First-principles data

RPBE run on InP in #216, constant hydrostatic P = −2 GPa, tension ∥ [111], other σ_ij relaxed, σ and ε referenced to the state under P alone finished: true stress at 12.5% tensile strain = 6.96 GPa, true stress at 13.8% tensile strain = 6.88 GPa, true stress at 15% tensile strain = 6.61 GPa